Simulation summary

We ran r2SCAN on monoclinic Sn2Pb4S2Te3Se (space group C2, No. 5) and found that its calculated density is 7.154 g/cc, its mean distance to the closest neighbouring atom is 2.968 Å, its a is 7.636 Å, its b-axis lattice constant is 13.46 Å, its cell length c is 7.645 Å and its β (conventional cell) is 109.9 deg. When orthorhombic Mg4LaCa (space group Imm2, No. 44) (lattice parameters set to CaLaIn4 values) is calculated with vdW-DF2, the density of states within about 0.2 eV of the Fermi energy is 1.225 states/eV per atom. When orthorhombic ZnTi2Ge3 (space group Amm2, No. 38) ((100)-plane biaxial strain: +1%) is calculated with PET-OMAD-S (machine-learned potential), the minimum optical phonon frequency ω_min at the Γ point (imaginary modes negative) is 82.65 cm-1. We ran PBEsol on monoclinic Sc6AsPS4 (space group C2/m, No. 12) and found that its ΔH_f is -1.9 eV atom⁻¹. We ran MS1 on NaLiMgTe2 (space group P3m1) and found that its orientationally averaged effective hole mass (harmonic average) is 0.709 m0. We ran BEEF-vdW on orthorhombic NiIrW2 (space group Pmm2, No. 25) (uniaxial [100] strain of +1.5%) and found that its volume per atom is 15 Å^3/atom. When HfRuRhGa (space group F-43m) (+4.5% biaxial strain in the (001) plane) is calculated with rev-vdW-DF2, the volume per atom is 16 Å^3/atom. We ran MS-PBEl on trigonal InNi2AgSb (space group P3m1, No. 156) and found that its density of states within about 0.2 eV of the Fermi energy is 0.354 states/eV per atom. We ran r2SCAN on orthorhombic ordered Mg0.5Zn0.5O (space group Pmmn, No. 59) (pressure: 4 GPa) and found that its largest Zn–ligand distance in the first coordination shell is 2.138 Å and its relative volume variation is -2.107 %. We ran WC on cubic InAuHf (space group F-43m, No. 216) and found that its minimum optical phonon frequency ω_min at the Γ point (imaginary modes negative) is 140.1 cm-1. We ran PBEsol on trigonal Sn2AlPd9 (space group P-3m1, No. 164) and found that its B_0 is 184 GPa. We ran r2SCAN+rVV10 on orthorhombic BaGeF4 (space group Amm2, No. 38) and found that its ΔH_f is -3.2 eV atom⁻¹.